Task: estimate the DFT-r2SCAN result for an In atom (bonded to 5 O; 2.76 Å from the defect) at interstitial H (charge -1; as a hydroxyl; nearest metals Zn at 2.6 Å, Zn at 2.6 Å, In at 2.6 Å, In at 2.8 Å and In at 2.8 Å) in amorphous indium gallium zinc oxide with an atomic ratio of In:Ga:Zn = 2:1:3 (remark: such values missed their lab check, which had only other elements; a learned potential made the glass; it may ionize in a larger cell; metals trap two of the electrons, and in HSE06 such forms are almost never as stable as charge +1; includes a lasting rearrangement of the glass).
Answer: ¹¹⁵In NQCC (C_Q) -175 MHz and EFG tensor asymmetry 0.40